Computed values

At the GGA-PBE level, a sheet of 2H-MoTe2 (space group P63/mmc) (2 layers) (remark: doubtful) shows an effective mass of electrons of 0.54 m_e.